Computed values

[r²SCAN+rVV10] Q³ α-cristobalite SiO2(101) surface (4.9 SiOH nm⁻²), band of the antisymmetric N-C stretch of CH3 bonded to N (mixed with the rock of CH3 bonded to N; 3 modes per cell) at the reacting site after the step Zr-O-H* + Hf(NMe2)4 → Zr-O-Hf(NMe2)3* + HNMe2 (earlier: ZrCl4 binds at O-H and loses Cl as HCl, then H2O replaces the grafted group's Cl with OH, releasing HCl (three times)), 1.6 nm² cell (remark: such values missed their lab check in r2SCAN+rVV10; the product may have lower forms): harmonic freq. (intensity-weighted avg.) = 1161 cm^-1